Simulation summary

Within DFT-r2SCAN, SrTcN3 (No. 15) is found to have a ΔEf of -0.54 eV per atom.
Within DFT-r2SCAN, ScTiTa2C4 (No. 10) is found to have a ΔEf of -0.86 eV per atom.
K2TaWO6 (No. 225) was studied in r²SCAN+U, where its ΔEf equals -2.61 eV per atom.
YAgIn6 (Cmmm) was studied in DFT-r2SCAN, where its ΔEf equals -0.20 eV per atom.
GaV2Cl6 (C2/m) was studied in r²SCAN+U+rVV10, where its ΔEf equals -1.38 eV per atom.
Y4GeAs2Se (No. 10) was studied in DFT-r2SCAN, where its ΔEf equals -1.72 eV per atom.
RbWSbO6 (No. 46) was studied in DFT-r2SCAN, where its ΔEf equals -2.08 eV per atom.
Within DFT-r2SCAN, Li2CaPbCl6 (No. 146) is found to have a ΔEf of -2.04 eV per atom.
La2MnPt4Ga3 (No. 115) was studied in DFT-r2SCAN, where its ΔEf equals -1.01 eV per atom.
CsScP2Se2S5 (No. 5) was studied in r²SCAN+rVV10, where its ΔEf equals -0.95 eV per atom.
Within DFT-r2SCAN, BaBiF5 (Pbcm) is found to have a ΔEf of -3.28 eV per atom.
Within DFT-r2SCAN, RbNdTa2O7 (No. 123) is found to have a ΔEf of -3.16 eV per atom.
V4SnC2As (No. 187) was studied in DFT-r2SCAN, where its ΔEf equals -0.51 eV per atom.
Cs2SnAsH (No. 11) was studied in r²SCAN+rVV10, where its ΔEf equals -0.46 eV per atom.
Within DFT-r2SCAN, Ce2Zn17 (No. 194) is found to have a ΔEf of -0.28 eV per atom.
Within DFT-r2SCAN, Lu2Ir2O7 (Fd-3m) is found to have a ΔEf of -2.27 eV per atom.
Ca3ScZn4 (No. 123) was studied in DFT-r2SCAN, where its ΔEf equals -0.26 eV per atom.
La2Ni2Au (No. 65) was studied in DFT-r2SCAN, where its ΔEf equals -0.52 eV per atom.
Within r²SCAN+rVV10, BaAsF (No. 12) is found to have a ΔEf of -2.51 eV per atom.
Within DFT-r2SCAN, LiAcIrO5 (No. 15) is found to have a ΔEf of -2.01 eV per atom.
LiMn(CO3)(SO4) (No. 4) was studied in r²SCAN+U, where its ΔEf equals -1.77 eV per atom.
Within DFT-r2SCAN, Zr2Mn3Ni (No. 166) is found to have a ΔEf of -0.25 eV per atom.
KTlRhF6 (No. 149) was studied in DFT-r2SCAN, where its ΔEf equals -2.13 eV per atom.
Within r²SCAN+rVV10, BaLaTe2 (No. 194) is found to have a ΔEf of -1.93 eV per atom.
Within DFT-r2SCAN, Sc2Ni2Pt (No. 127) is found to have a ΔEf of -0.71 eV per atom.
Within DFT-r2SCAN, Fe2Co2Al (No. 166) is found to have a ΔEf of -0.28 eV per atom.
Ca5Ag2Al (No. 140) was studied in DFT-r2SCAN, where its ΔEf equals -0.25 eV per atom.
Ti2VCo3 (No. 123) was studied in DFT-r2SCAN, where its ΔEf equals -0.32 eV per atom.
Within DFT-r2SCAN, Li5AgSe3 (No. 15) is found to have a ΔEf of -1.21 eV per atom.
Ba7Te5Se (No. 63) was studied in r²SCAN+rVV10, where its ΔEf equals -1.90 eV per atom.
Hf2NiSb (No. 11) was studied in DFT-r2SCAN, where its ΔEf equals -0.56 eV per atom.
Within DFT-r2SCAN, MgAu5As (No. 123) is found to have a ΔEf of -0.14 eV per atom.